DFT results

the study of a defect (r2SCAN, against HSE06's band edges) predicts that a Ni substitutional on Si in monoclinic Cu<sub>2</sub>SiS<sub>3</sub> (space group Cc, #9) has a defect's formation energy in mid-gap, under the growth that favours it of 1.01 eV.
r2SCAN+rVV10 gives a neutral Cd vacancy defect in LiCd<sub>2</sub>GaTe<sub>4</sub> (space group I-4, #82) (cadmium chemical potential at its upper limit) a defect formation energy of 2.68 eV.
HSE predicts that RbAu(SeO<sub>4</sub>)<sub>2</sub> (space group C2/m, #12) has a computed band gap of 3.12 eV.
r2SCAN+rVV10 gives the (11-1) surface of CaBiO3 (space group P21/c) a surface energy of 1.01 J/m2.
r2SCAN+rVV10 predicts that ordered Mg<sub>0.5</sub>Hg<sub>0.5</sub>Se (space group I-42d, #122) has a binding energy of a hydrogen-like donor of 12.9 meV, an orbital radius of a hydrogen-like donor of 44.3 Å and a static permittivity that screens a point charge of 12.7.
HSE predicts that Gd<sub>7</sub>CoSc<sub>8</sub>O<sub>16</sub> (space group R-3m, #166) (remark: the magnetic order is undecided) has a largest atomic moment of 6.89 μB, a magnetisation of 0.22 T and a lead of parallel spins over the best other order of -4 meV per magnetic atom.
r²SCAN gives a neutral N vacancy in Ca4TiN4 (space group P-1) (N-rich) a defect formation energy of 3.35 eV.
r2SCAN+rVV10 predicts that the (100) defect chalcopyrite CdAl<sub>2</sub>Te<sub>4</sub> surface has an ionization energy of 5.61 eV.